Computed values

1. amorphous InGaZnO₄ surface carrying 6.9 × 10¹⁴ OH/cm², band of the rock of CH2 bonded to C and Zn (mixed with the rock of CH3 bonded to C; one mode per cell) at the reacting site before the step O-H* + O-ZnEt* → (O)2Zn* + C2H6 (earlier: ZnEt2 binds at O-H and loses Et as C2H6), 1.2 nm² supercell: DFT-PBEsol (remark: not checked against measurements; one small patch, and a learned potential made the glass; rough, from few k-points) in-plane IR intensity per cell (x + y) 31 km/mol
2. 2×2 adatom structure of clean Si(111), band of the wag of BH2 bonded to Si (one mode per cell) at the reacting site after the step BH3(g) → BH2* + H* (at an adatom and the nearest rest atom (bare Si and bare Si)), 1.5 nm² supercell: r2SCAN+rVV10 (remark: not checked against measurements; the product may have lower forms) IR intensity per cell from the dynamic dipole normal to the surface 3.0 km/mol
3. α-cristobalite SiO₂(101) surface with 4.9 single silanol groups per nm², band of the symmetric C-H stretch of CH3 bonded to O (3 modes per cell) at the reacting site before the step O-Hf(OMe)3* → O-HfH(OMe)2* + H2C=O (earlier: Hf(OMe)4 monomer binds at O-H and loses OMe as MeOH), 1.6 nm² supercell: rev-vdW-DF2 (remark: not checked against measurements) IR intensity per cell from the dynamic dipole normal to the surface 81 km/mol
4. β-Si₃N₄(0001) with OH and NH coverages of 6.0 and 6.0 nm⁻², band of the bend of NH bonded to two Si (mixed with the torsion of OH bonded to Si; the lower in wavenumber of 2 such; 2 modes per cell) at the reacting site before the step O-H* + HfCl4 → O-HfCl3* + HCl, 1.5 nm² supercell: DFT-PBEsol (remark: not checked against measurements; rough, from few k-points) in-plane IR intensity per cell (x + y) 180 km/mol
5. bare Ru(0001) surface, band of the bend of CH bonded to two C and Ru (the 6th highest in wavenumber of 7 such; 2 modes per cell) at the reacting site after the step aniline → NHPh* + H* (aniline dissociates at a bond to H), 1.0 nm² supercell: rev-vdW-DF2 (remark: not checked against measurements; the product may have lower forms) IR intensity per cell from the dynamic dipole normal to the surface 0.0 km/mol
6. hydroxylated (1̄11) surface of monoclinic HfO₂ with 2.3 terminal OH/nm² and 2.3 bridging OH/nm², band of the bend of OH bonded to two Hf (the lower in wavenumber of 2 such; 2 modes per cell) at the reacting site before the step O-H* + Si2Cl6 → O-Si(SiCl3)Cl2* + HCl (SiCl3 = trichlorosilyl), 1.3 nm² supercell: rev-vdW-DF2 (remark: not checked against measurements) IR intensity per cell from the dynamic dipole normal to the surface 49 km/mol